crystal & system & theory & remark & baseline mean ICOHP per surviving Si–Si back bond, prior to modification, surface Si that goes on to bond 1 added Br [eV] & bond-averaged ICOHP for intact back bonds from surface Si with 1 added Br to neighboring Si, after modification [eV] \\
\hline
HBr/Si(100) at a coverage of 0.8 HBr per nm², starting from the clean p(2×2) buckled-dimer surface & 1.18 nm² cell & r2SCAN+rVV10 & from a provisional projection & -5.75 & -5.27 \\